Simulation summary

[SevenNet-l3i5+D3(BJ) (machine-learned potential)] CuPN2 in #122, Be substituting for Cu, substitution level 1/8: ΔE_sub = -1.40 eV
[BEEF-vdW] Sc4Pt2AgCu in R-3m, neutral Ag-on-Cu antisite, 32-atom cell, from the pure elements (remark: doubtful: it includes the strain energy of another functional's geometry): defect formation energy = 0.32 eV
[HSE06 hybrid DFT] orthorhombic Cu2ZnSiSe4, Cd substituting for Zn, substitution level 1/4: calculated max. energy gap near EF = 1.653 eV, calculated energy separation between the highest filled and lowest empty states = 1.653 eV [lab value: undoped Cu2ZnSiSe4 (wurtz-stannite, Pmn21): band gap = 2.2 eV (300 K, indirect)]
[vdW-DF] Sr3In4Al2 in #12, (010) facet, film thickness 4.9 Å: work function φ = 2.20 eV
[r2SCAN meta-GGA] VTa4NbC6 in #156, neutral Nb vacancy, 48-atom supercell, referenced to the pure elements: defect formation energy = 4.12 eV
[DFT (PBEsol)] CaLa2CBi in #123, neutral C vacancy, 30-atom supercell, referenced to the pure elements: defect formation energy = 0.56 eV
[r2SCAN meta-GGA] AuSnBi2 in #59: calculated band gap = 0.00 eV
[DFT (PBEsol)] NaGeBiTe3 in #156, (11-20) facet, film thickness 4.3 Å: VBM depth below vacuum = 4.61 eV
[BEEF-vdW] Y6Bi2Sb3Te in P-1, In substituting for Sb (site 1 of 2), 1 in 9: density of states N(E) averaged over approximately EF ± 0.4 eV = 0.258 states/eV per atom
[r2SCAN meta-GGA] TaW2Mo in #71, neutral Ta vacancy, periodic cell with 36 atoms: average outward relaxation of the first-neighbor shell around the defect = -0.042 angstrom, maximum displacement of a host atom from its unrelaxed position = 0.046 angstrom
[DFT (PBEsol)] TaTe4 in C2/c, As substituting for Ta, 1 in 6: a-axis lattice constant = 9.202 angstrom, b = 9.233 angstrom, lattice parameter c = 6.858 angstrom, avg. dopant–NN distance (8 neighbors) = 3.047 angstrom, change in cell volume per atom = 1.229 %
[HSE06 hybrid DFT] hcp Au, (11-20) facet, film thickness 7.1 Å (remark: doubtful): density of states N(E) averaged over approximately EF ± 0.2 eV = 0.198 states/eV per atom